Calculated properties

r2SCAN shifted to the HSE06 gap run on RbTcF5 in C2/c, No. 15 finished: refractive index at long wavelengths = 1.54, electronic permittivity = 2.39, refractive index at 589 nm = 1.56, birefringence at long wavelengths = 0.041, birefringence at 589 nm = 0.038, Abbe number = 42
r2SCAN+rVV10 shifted to the HSE06 gap run on C9H16DyNaO9 in P-1 finished: refractive index at long wavelengths = 1.57, electronic permittivity = 2.45, refractive index at 589 nm = 1.58, birefringence at long wavelengths = 0.060, birefringence at 589 nm = 0.064, Abbe number = 62
r2SCAN+rVV10 shifted to the HSE06 gap run on C10H5F5Fe in P21/m, No. 11 finished: refractive index at long wavelengths = 1.72, electronic permittivity = 2.96, refractive index at 589 nm = 1.75, birefringence at long wavelengths = 0.151, birefringence at 589 nm = 0.181, Abbe number = 37
r2SCAN shifted to the HSE06 gap run on Na4CdUO6 in C2/m, No. 12 finished: refractive index at long wavelengths = 1.88, electronic permittivity = 3.55, refractive index at 589 nm = 1.93, birefringence at long wavelengths = 0.074, birefringence at 589 nm = 0.080, Abbe number = 28
r2SCAN shifted to the HSE06 gap run on Ba2Sc2O5 in Pnma, No. 62 finished: refractive index at long wavelengths = 1.94, electronic permittivity = 3.77, refractive index at 589 nm = 1.98, birefringence at long wavelengths = 0.021, birefringence at 589 nm = 0.023, Abbe number = 34
r2SCAN shifted to the HSE06 gap run on CoBe4Ga in F-43m, No. 216 finished: refractive index at long wavelengths = 5.27, electronic permittivity = 27.7, refractive index at 589 nm = 4.38, onset of direct absorption at 1 per μm = 1.02 eV, theoretical onset above band gap = 0.91 eV, onset of direct absorption at 10 per μm = 1.13 eV
r2SCAN shifted to the HSE06 gap run on NaNp2F9 in Pnma finished: refractive index at long wavelengths = 1.60, electronic permittivity = 2.57, refractive index at 589 nm = 1.62, birefringence at long wavelengths = 0.023, birefringence at 589 nm = 0.029, Abbe number = 40
r2SCAN+rVV10 shifted to the HSE06 gap run on C8H5CoKO5 in C2/c finished: refractive index at long wavelengths = 1.72, electronic permittivity = 2.96, refractive index at 589 nm = 1.76, birefringence at long wavelengths = 0.138, birefringence at 589 nm = 0.150, Abbe number = 26
r2SCAN+U shifted to the HSE06 gap run on CrSb(PO4)2 in P21/m, No. 11 finished: refractive index at long wavelengths = 1.85, electronic permittivity = 3.42, refractive index at 589 nm = 1.89, birefringence at long wavelengths = 0.079, birefringence at 589 nm = 0.086, Abbe number = 32
r2SCAN+rVV10 shifted to the HSE06 gap run on anti-PbCl2-type Rb2Te finished: refractive index at long wavelengths = 1.98, electronic permittivity = 3.93, refractive index at 589 nm = 2.13, birefringence at long wavelengths = 0.020, birefringence at 589 nm = 0.027, onset of direct absorption at 1 per μm = 2.71 eV
r2SCAN shifted to the HSE06 gap run on Na2TiOS2 in P21/c finished: refractive index at long wavelengths = 2.05, electronic permittivity = 4.19, refractive index at 589 nm = 2.15, birefringence at long wavelengths = 0.268, birefringence at 589 nm = 0.344, Abbe number = 13
r2SCAN+U shifted to the HSE06 gap run on uvarovite garnet Ca3Cr2Si3O12 finished: refractive index at long wavelengths = 1.80, electronic permittivity = 3.26, refractive index at 589 nm = 1.83, Abbe number = 52, onset of direct absorption at 1 per μm = 5.44 eV, theoretical onset above band gap = 0.08 eV; vs measured: refractive index 1.87 (uvarovite, at 589 nm, cubic)
r2SCAN shifted to the HSE06 gap run on AgZn(SO4)2 in C2/m, No. 12 finished: refractive index at long wavelengths = 2.06, electronic permittivity = 4.24, refractive index at 589 nm = 2.00, birefringence at long wavelengths = 0.387, birefringence at 589 nm = 0.895, onset of direct absorption at 1 per μm = 1.72 eV
r2SCAN+rVV10 shifted to the HSE06 gap run on C10H9N3O4 in P-1, No. 2 finished: refractive index at long wavelengths = 1.81, electronic permittivity = 3.28, refractive index at 589 nm = 1.87, birefringence at long wavelengths = 0.408, birefringence at 589 nm = 0.485, Abbe number = 16
r2SCAN shifted to the HSE06 gap+SOC run on Li4OsH6 in R-3c, No. 167 finished: refractive index at long wavelengths = 1.98, electronic permittivity = 3.93, refractive index at 589 nm = 2.04, birefringence at long wavelengths = 0.016, birefringence at 589 nm = 0.020, Abbe number = 24
r2SCAN+rVV10 shifted to the HSE06 gap run on RbAgBiBr6 in C2, No. 5 finished: refractive index at long wavelengths = 2.12, electronic permittivity = 4.50, refractive index at 589 nm = 2.35, birefringence at long wavelengths = 0.241, birefringence at 589 nm = 0.670, onset of direct absorption at 1 per μm = 1.29 eV
r2SCAN+rVV10 shifted to the HSE06 gap run on Nd(HSeO3)(SeO3)·2H2O in P212121 finished: refractive index at long wavelengths = 1.74, electronic permittivity = 3.02, refractive index at 589 nm = 1.76, birefringence at long wavelengths = 0.022, birefringence at 589 nm = 0.023, Abbe number = 44
r2SCAN+rVV10 shifted to the HSE06 gap run on AgZnCl3 in C2/c finished: refractive index at long wavelengths = 1.84, electronic permittivity = 3.40, refractive index at 589 nm = 1.88, birefringence at long wavelengths = 0.017, birefringence at 589 nm = 0.019, Abbe number = 35
r2SCAN shifted to the HSE06 gap run on CsZn2AsH2 in Cmcm, No. 63 finished: refractive index at long wavelengths = 2.21, electronic permittivity = 4.90, refractive index at 589 nm = 2.34, birefringence at long wavelengths = 0.131, birefringence at 589 nm = 0.165, Abbe number = 12
r2SCAN shifted to the HSE06 gap run on K2SmMoO4(PO4) in Ibca, No. 73 finished: refractive index at long wavelengths = 1.72, electronic permittivity = 2.95, refractive index at 589 nm = 1.74, birefringence at long wavelengths = 0.035, birefringence at 589 nm = 0.037, Abbe number = 42
r2SCAN+U shifted to the HSE06 gap run on Ra2LuMoO6 in Immm, No. 71 finished: refractive index at long wavelengths = 2.30, electronic permittivity = 5.27, refractive index at 589 nm = 2.41, birefringence at long wavelengths = 0.048, birefringence at 589 nm = 0.578, onset of direct absorption at 1 per μm = 1.60 eV
r2SCAN shifted to the HSE06 gap run on RbGa(HPO3)2 in P63mc, No. 186 finished: refractive index at long wavelengths = 1.60, electronic permittivity = 2.57, refractive index at 589 nm = 1.62, birefringence at long wavelengths = 0.024, birefringence at 589 nm = 0.024, Abbe number = 72
r2SCAN+rVV10 shifted to the HSE06 gap run on C28H46Ni in P-1, No. 2 finished: refractive index at long wavelengths = 1.67, electronic permittivity = 2.79, refractive index at 589 nm = 1.70, birefringence at long wavelengths = 0.019, birefringence at 589 nm = 0.031, Abbe number = 33
r2SCAN shifted to the HSE06 gap run on PbZrF6 in Fm-3m, No. 225 finished: refractive index at long wavelengths = 1.47, electronic permittivity = 2.15, refractive index at 589 nm = 1.48, Abbe number = 48, onset of direct absorption at 1 per μm = 6.96 eV, theoretical onset above band gap = 0.02 eV